DFT results

substitutional Si on the Hf site in the TiN(111)/orthorhombic Hf0.5Zr0.5O2/TiN(111) stack with 5.6 extra O atoms per nm², 2.0 Å from the electrode's outer plane at interface 1, at a site bonded to 7 O, 6.3×10¹³ per cm² by HSE (remark: one site in one model; the defect moves or rebonds away from this site; run without spin; a hybrid's energy for a metal is a doubtful reference; not checked against measurements) → E^f (electrode Fermi level, μ_Si from Si, μ_Hf from hcp Hf) 2.46 eV
V_O defect in the TiN(111)–m-HfO2(001)–TiN(111) sandwich, in m-HfO2, 4.5 Å from the outermost atomic plane of the electrode at interface 1, coordinated by 3 Hf, 6.3×10¹³ cm⁻² by LAK (remark: one site in one model; not checked against measurements) → formation energy with E_F at the electrode Fermi level, relative to O2 molecules 6.69 eV, electrode scavenging energy for this O, substituting an interior N that is pushed to or towards the interface, negative if favorable 6.81 eV, ΔE(O at this site + existing V_N in electrode → O on the N site), negative if downhill 1.99 eV, energy to move O from this site to the nearer interface (negative if favorable) 1.53 eV
La-for-Hf substitution in a metal-insulator-metal structure of monoclinic HfO2(010) with W(110) contacts and 5.6 nm⁻² of excess O, 2.7 Å from the electrode's outer plane at interface 1, at a site bonded to 6 O, 9.4×10¹³ per cm² by LAK (remark: one site in one model; not checked against measurements) → defect formation energy at the Fermi energy of the electrode relative to double-hcp lanthanum and hcp hafnium 0.96 eV
interstitial H in a stack with an a-Al2O3 dielectric and Mo(110) top and bottom electrodes, 5.9 Å from the outermost electrode plane at interface 1, in a-Al2O3, 8.9×10¹³ cm⁻² by LAK (remark: one site in one model; only one void was searched; not checked against measurements) → formation energy with E_F at the electrode Fermi level, relative to H2 molecules 0.53 eV